- NiIr4Y5 (P4/mmm, #123): PBEsol volume 19.2 Å³/atom